Simulation summary

SnO (stannous oxide) [P2₁2₁2₁]
functional: r²SCAN
VB1–VB2 splitting: 0.17 eV

Sr₂Bi₂S₅ [P3̄m1]
functional: r2SCAN+rVV10
VB1–VB2 splitting: 0.74 eV

AgCd₂InS₄ [I4̄2m]
functional: r2SCAN+rVV10
VB1–VB2 splitting: 0.06 eV

ordered K₀.₆₂₅Na₀.₃₇₅Br [R3̄m]
functional: r2SCAN+rVV10
VB1–VB2 splitting: 0.00 eV

Rb₂HfSeS₂ [Cmcm]
functional: r2SCAN+rVV10
VB1–VB2 splitting: 0.26 eV

NaB₆C₆N₁₂H₃₀I [R3̄]
functional: r2SCAN+rVV10
VB1–VB2 splitting: 0.18 eV

Ba2ZnTeS5 [Cmc21]
functional: r2SCAN+rVV10
VB1–VB2 splitting: 0.15 eV

Rb3K2AuBi2 [R-3m]
functional: r2SCAN+rVV10
VB1–VB2 splitting: 0.00 eV

Li₇TaO₆ [R3]
functional: r²SCAN
VB1–VB2 splitting: 0.07 eV

Fr₂AgBiI₆ [Fm3̄m]
functional: r2SCAN+rVV10
VB1–VB2 splitting: 0.38 eV

InAsO4 [Cmcm]
functional: r²SCAN
VB1–VB2 splitting: 0.26 eV

C14H13IN2PdS [P-1]
functional: r2SCAN+rVV10
VB1–VB2 splitting: 0.09 eV

Na₂LiInBr₄ [Cmcm]
functional: r2SCAN+rVV10
VB1–VB2 splitting: 0.00 eV

C₁₂H₁₈BaN₈O₁₀ [C2]
functional: r2SCAN+rVV10
VB1–VB2 splitting: 0.00 eV

C₅H₁₁ClN₄O [P2₁]
functional: r2SCAN+rVV10
VB1–VB2 splitting: 0.00 eV

Na2PSeS2 [C2/m]
functional: r²SCAN
VB1–VB2 splitting: 0.07 eV

TbErNCl₃ [C2/m]
functional: r2SCAN+rVV10
VB1–VB2 splitting: 0.54 eV

La₅AgTi₂O₇S₅ [Pnma]
functional: r²SCAN
VB1–VB2 splitting: 0.00 eV

Ba2Be2HfO6 [R-3m]
functional: r²SCAN
VB1–VB2 splitting: 0.26 eV

RbK₂Cu₃Sb₂ [R3̄m]
functional: r2SCAN+rVV10
VB1–VB2 splitting: 0.00 eV

Hg₂SiF₈ [C2/m]
functional: r²SCAN
VB1–VB2 splitting: 0.18 eV

Sr₃PbH₂ [Cmcm]
functional: r2SCAN+rVV10
VB1–VB2 splitting: 0.14 eV

C₁₅H₁₀F₂O [P1̄]
functional: r2SCAN+rVV10
VB1–VB2 splitting: 0.34 eV

C9H14CdKN3O10 [P-1]
functional: r2SCAN+rVV10
VB1–VB2 splitting: 0.06 eV

C₇H₇Cl₂NO₂S [P1̄]
functional: r2SCAN+rVV10
VB1–VB2 splitting: 0.30 eV

double perovskite Ba₂LuSbO₆
functional: r²SCAN
VB1–VB2 splitting: 0.00 eV

CuMg₂GaSe₄ [I4̄2m]
functional: r²SCAN
VB1–VB2 splitting: 0.01 eV

C₂₄H₃₈N₈O₈ [P1̄]
functional: r2SCAN+rVV10
VB1–VB2 splitting: 0.10 eV

SrYF5 [P4/mmm]
functional: r²SCAN
VB1–VB2 splitting: 0.19 eV

Rb₂TlSbF₆ [R3]
functional: r²SCAN
VB1–VB2 splitting: 1.53 eV

RbZn₄As₂P [P4/mmm]
functional: r²SCAN
VB1–VB2 splitting: 0.00 eV

Ba₃W₂O₉ [R3̄m]
functional: r²SCAN
VB1–VB2 splitting: 0.00 eV